Calculated properties

HSE06-D3(BJ)//r²SCAN+rVV10 with a ωB97M-V cluster correction run on α-cristobalite SiO2(101) surface with 4.9 single silanols/nm², etch step (*O)SiF2(CH3) + H2O(g) → *OH + SiF2(CH3)(OH)(g) (H2O breaking the last Si-O back bond), 1.63 nm² cell (remark: r2SCAN+rVV10 missed its lab check on barriers) finished: reaction barrier measured from the adsorbed initial state = 1.65 eV, saddle-point energy relative to the separated-reactant asymptote = 1.00 eV, backward barrier from the surface-bound products = 1.29 eV